- SnY2C [P6_3/mmc, #194]: WC DOS within ~0.2 eV of E_F 0.373 states/eV per atom
- InRh2Y3 [P4/mmm, #123]: r2SCAN DOS within ~0.2 eV of E_F 0.492 states/eV per atom
- AlLa2Mg [Fm-3m, #225]: rMGGAC DOS within ~0.2 eV of E_F 0.629 states/eV per atom, Fermi velocity averaged over the Fermi surface 2.758 10⁵ m/s
- SnInAu2Ba, (100)-oriented slab, approximately 9 Å thick, with Pd on the outermost Au sites: LDA (remark: doubtful) DOS within ~0.2 eV of E_F 0.724 states/eV per atom
- FeRuLa2Si4(010) slab [Amm2, #38], 10.5 Å thick film: r2SCAN (remark: doubtful) DOS within ~0.2 eV of E_F 0.424 states/eV per atom, spin polarization around the Fermi energy -7.00 %, maximum spin magnetic moment on a single atom 2.495 μB
- Sc3Ru2PdIn3 [P-62m], (10-10) surface, 13.2 Å film: MS-PBEl DOS within ~0.2 eV of E_F 0.761 states/eV per atom
- RhBa3(110) slab [Cmcm, #63], 12.2 Å thick film: PBEsol DOS within ~0.2 eV of E_F 0.993 states/eV per atom
- Ag3Pd(100) slab [Pmmn, #59], 11.6 Å thick film: BLYP DOS within ~0.2 eV of E_F 0.276 states/eV per atom
- GaRhSr [P4/nmm, #129]: MVS DOS within ~0.2 eV of E_F 0.224 states/eV per atom
- Au2Zr3Hf(110) slab [P4mm, #99], 4.6 Å thick film: r2SCAN+rVV10+SOC DOS within ~0.2 eV of E_F 1.290 states/eV per atom
- PdPt2Co(11-20) slab [R-3m, #166], 5.4 Å thick film: r2SCAN DOS within ~0.2 eV of E_F 0.984 states/eV per atom, spin polarization around the Fermi energy -50.33 %, maximum spin magnetic moment on a single atom 2.284 μB
- Au4Pd3(010) slab [Immm, #71], 7.9 Å thick film: HSE06 DOS within ~0.2 eV of E_F 0.286 states/eV per atom
- TaIr5 [Cmmm]: MS0 DOS within ~0.2 eV of E_F 0.584 states/eV per atom
- Mn4WNb5 [P4/mmm, #123]: r2SCAN+rVV10 DOS within ~0.2 eV of E_F 0.521 states/eV per atom
- Sn2Ir2Mg(11-20) slab [P-3m1, #164], 8.9 Å thick film: HSE06 DOS within ~0.2 eV of E_F 0.380 states/eV per atom
- NiPd2Sb6(11-20) slab [P-31m, #162], 13.2 Å thick film: PBEsol DOS within ~0.2 eV of E_F 0.425 states/eV per atom
- Co2HfP2 [P-3m1, #164]: vdW-DF-cx DOS within ~0.2 eV of E_F 0.775 states/eV per atom
- CuPtLa2Mg4(010) slab [Amm2, #38], 6.5 Å thick film: r2SCAN DOS within ~0.2 eV of E_F 0.637 states/eV per atom
- Sc4C2F3 [P-3m1, #164]: LDA DOS within ~0.2 eV of E_F 0.332 states/eV per atom
- IrMnCaGe2(100) slab [I-4m2, #119], 6.0 Å thick film: rVV10 DOS within ~0.2 eV of E_F 0.537 states/eV per atom, spin polarization around the Fermi energy -6.00 %, maximum spin magnetic moment on a single atom 3.205 μB
- W4V5Nb(101) slab [P4/mmm, #123], 12.0 Å thick film: HSE06 DOS within ~0.2 eV of E_F 0.645 states/eV per atom
- InPdBa(110) slab [P2_13, #198], 10.1 Å thick film: PBEsol DOS within ~0.2 eV of E_F 0.658 states/eV per atom
- BaSbAs(11-20) slab [P3m1, #156], 14.4 Å thick film: PBEsol DOS within ~0.2 eV of E_F 0.450 states/eV per atom
- In2Pt2Sr [P2_1/m, #11]: r2SCAN+SOC DOS within ~0.2 eV of E_F 0.463 states/eV per atom
- TaMnCo2 [Fm-3m], (110) surface, 6.2 Å film: PBEsol DOS within ~0.2 eV of E_F 0.714 states/eV per atom, spin polarization around the Fermi energy 0.53 %, maximum spin magnetic moment on a single atom 3.562 μB
- IrTaSi(110) slab [Pnma, #62], 6.5 Å thick film: PBEsol DOS within ~0.2 eV of E_F 0.640 states/eV per atom
- ZnRh2Ba(11-20) slab [R-3m, #166], 11.1 Å thick film: PBEsol DOS within ~0.2 eV of E_F 0.949 states/eV per atom
- Sn2Pd3Au2 [C2/m, #12]: HSE06 DOS within ~0.2 eV of E_F 0.252 states/eV per atom
- GaPdNb(110) slab [I4mm, #107], 12.3 Å thick film: TM DOS within ~0.2 eV of E_F 0.580 states/eV per atom
- Sc2PBi [R3m]: r2SCAN DOS within ~0.2 eV of E_F 0.740 states/eV per atom, Fermi velocity averaged over the Fermi surface 3.315 10⁵ m/s
- AgPtY(010) slab [Cmcm, #63], 9.5 Å thick film: HSE06 DOS within ~0.2 eV of E_F 0.386 states/eV per atom
- Rh4Co [C2/m], (001) surface, 11.2 Å film: r2SCAN DOS within ~0.2 eV of E_F 1.407 states/eV per atom, spin polarization around the Fermi energy -1.32 %, maximum spin magnetic moment on a single atom 2.197 μB